Calculated properties

interstitial metal atom, Na, in organosilicate low-k dielectric (SiCOH) with [CH3]/[Si] = 2/3, total charge 0, sample mean over the set of cells by HSE06 on r²SCAN geometries (remark: not checked against measurements; the glass is a bond-switching model; charge or spin leaves the guest in some cells; an electronic state is unsure) -> migration barrier over 10 Å from the lowest-energy site 0.43 eV
an extra Mg atom in hydrogenated amorphous silicon carbide (SiC:H) with 42% H, charge 0, mean over cells by HSE06 on r²SCAN geometries (remark: not checked against measurements; the glass is a bond-switching model) -> migration barrier over 10 Å from the lowest-energy site 2.49 eV
an extra Cu atom in amorphous La2O3, charge +1, mean over cells by r²SCAN+rVV10 on r²SCAN geometries (remark: not checked against measurements; a learned potential made the glass; a lower path may be missing) -> migration barrier over 10 Å from the lowest-energy site 2.53 eV
nickel interstitial in amorphous CaMgSi₂O₆, total charge 0, sample mean over the set of cells by PBEsol on r²SCAN geometries (remark: not checked against measurements; a learned potential made the glass) -> migration barrier over 10 Å from the lowest-energy site 1.90 eV